First-principles data

WS3 (P4/ncc) by DFT (r2SCAN) (remark: doubtful: it includes the strain energy of another functional's geometry) => ΔE relative to P4/nmm -258.1 meV atom⁻¹
cubic tungstic oxide by PET-OMat-S (machine-learned potential) (remark: doubtful) => ΔE relative to P4/nmm 0.29 meV atom⁻¹
rhombohedral yttrium oxide fluoride, started as C2/m by DFT (LDA) (remark: doubtful: it includes the strain energy of another functional's geometry) => ΔE relative to P4/nmm -22.41 meV atom⁻¹
orthorhombic lanthanum ditelluride (Pmmn) by SevenNet-0 (machine-learned potential) => ΔE relative to P4/nmm 0.00 meV atom⁻¹
hexagonal indium monobismuthide (P63/mmc) by DFT-PBE (remark: doubtful: it includes the strain energy of another functional's geometry) => ΔE relative to P4/nmm 83.96 meV atom⁻¹
ZrAg (R-3m) by optB88-vdW (remark: doubtful: it includes the strain energy of another functional's geometry) => ΔE relative to P4/nmm 204.8 meV atom⁻¹
rhombohedral Cd2SeTe (R-3m) by MACE-MPA-0 (machine-learned potential) (remark: doubtful: it includes the strain energy of another functional's geometry) => ΔE relative to P4/nmm 0.72 meV atom⁻¹
rocksalt gallium(III) antimonide by DFT (r2SCAN) (remark: doubtful: it includes the strain energy of another functional's geometry) => ΔE relative to P4/nmm -200.6 meV atom⁻¹
orthorhombic tin(II) oxide (Pmn21) by WC (remark: doubtful: it includes the strain energy of another functional's geometry) => ΔE relative to P4/nmm 92.32 meV atom⁻¹